- HfO2/nitrided SiO2 on Si(001), O atom (bonded to 4 Hf at 2.06 to 2.47 Å; 3.6 Å into the amorphous HfO2 from the SiO2/HfO2 interface nearest the channel's upper face) in a stack: HSE06 ΔSCF (remark: atoms' shifts narrowly missed their lab check; one small model of the interface; includes this model's interface dipole) O 1s XPS chemical shift referenced to the mean line in the interior of the amorphous SiO<sub>2</sub> above the channel -1.15 eV